vdW-DF-cx predicts that RbSnInBr6 [P312, no. 149] has an ω_max(Γ) of the simulation cell of 179.0 cm⁻¹. PET-OMat-S (machine-learned potential) predicts that NbRu2Mn [Fm-3m] has an ω_max(Γ) of the simulation cell of 235.3 cm⁻¹. SevenNet-0 (machine-learned potential) gives Ta4CO3 [Pm-3m, no. 221] an ω_max(Γ) of the simulation cell of 378.3 cm⁻¹. PET-OMat-S (machine-learned potential) gives Mg4La2ZnHg3 [Amm2] an ω_max(Γ) of the simulation cell of 262.3 cm⁻¹. r2SCAN+rVV10 gives boron phosphide [Fmm2, no. 42] an ω_max(Γ) of the simulation cell of 980.6 cm⁻¹. GGA-PBEsol gives LaYV2O8 [I-4m2, no. 119] an ω_max(Γ) of the simulation cell of 894.6 cm⁻¹, an E_mix (ref. YVO4 and LaVO4, both I41/amd) of 16.11 meV atom⁻¹, a G_VRH of 41.45 GPa, an E_Hill of 112.0 GPa, a Poisson's ratio νH in the Hill approximation of 0.351 and a polycrystalline longitudinal sound velocity of 6.324 km s⁻¹. PET-MAD-S 1.6 (machine-learned potential) predicts that CdN6 [C2, no. 5] has an ω_max(Γ) of the simulation cell of 2169 cm⁻¹. r²SCAN predicts that Hf3SnO8 [I-42m, no. 121] has an ω_max(Γ) of the simulation cell of 727.6 cm⁻¹. HSE06+D3 gives HgPO2I [P21/m] an ω_max(Γ) of the simulation cell of 934.6 cm⁻¹. SOGGA gives WAlSeS3 [Amm2, no. 38] an ω_max(Γ) of the simulation cell of 440.6 cm⁻¹. r²SCAN predicts that tantalum pentoxide [Pmmn, no. 59] (+1.6% biaxial strain parallel to (100)) has an ω_max(Γ) of the simulation cell of 969.7 cm⁻¹, an energy relative to the unstrained structure of 7.813 meV atom⁻¹ and an avg. in-plane stress (+ = tension) of 5.425 GPa. GGA-PBEsol gives MgInGa4O8 [F-43m, no. 216] an ω_max(Γ) of the simulation cell of 631.0 cm⁻¹, an E_mix (ref. MgGa5O8 and MgIn5O8, both F-43m) of -3.278 meV atom⁻¹, a Poisson's ratio νH in the Hill approximation of 0.343, a polycrystalline longitudinal sound velocity of 6.528 km s⁻¹, a polycrystalline shear wave velocity of 3.195 km s⁻¹ and an elastic Debye temperature θD of 477.4 K. optB88-vdW gives strontium arsenide [P-3m1, no. 164] (remark: doubtful: it relaxed to a cell whose proportions differ from the given one's by over 8%) an ω_max(Γ) of the simulation cell of 170.7 cm⁻¹. r²SCAN gives CdHgC4N4Se3S [P1, no. 1] an ω_max(Γ) of the simulation cell of 2198 cm⁻¹ and an E_mix (ref. CdHgC4N4Se4 and CdHgC4N4S4, both I-4) of 0.062 meV atom⁻¹. PET-OMat-S (machine-learned potential) predicts that BaMg2Se3 [Immm, no. 71] has an ω_max(Γ) of the simulation cell of 276.4 cm⁻¹. HSE predicts that AcLaTl2S4 [P2/m, no. 10] has an ω_max(Γ) of the simulation cell of 251.2 cm⁻¹.